Calculated properties

Compound & Space group & Case & Functional & Molecular-field Néel point from a spin-disorder calculation [K] \\
\hline
TaMn2 & P63/mmc & transition: Néel & r2SCAN disordered spins & 852 \\
MAB phase manganese aluminium boride & - & transition: Néel & r2SCAN disordered spins & 1088 \\